Computed values

| Crystal | Space group | Theory | Remark | Result |
|---|---|---|---|---|
| orthorhombic SSc$_{2}$Zn | Cmcm | r2SCAN meta-GGA | - | ΔH$_{f}$ -1.24 eV per atom |
| Ba5Ge2Te2 | Cmce | HSE06 hybrid DFT | - | theoretical direct band gap 0.84 eV; theoretical E$_{g}$^SOC 0.81 eV |
| monoclinic Au$_{5}$CuIn (20$\bar{3}$) surface | P2$_{1}$/m | r2SCAN meta-GGA | perhaps lowered by a distortion | surface energy σ 0.78 J m⁻² |
| orthorhombic AlCu$_{2}$Er$_{6}$ | Immm | r2SCAN meta-GGA | - | ρ$_{calc}$ 8.68 g/cc; decomposition energy ΔE$_{d}$ (compound minus competing phases) 9 meV/atom; DOS(E$_{F}$) 0.70 per eV per atom |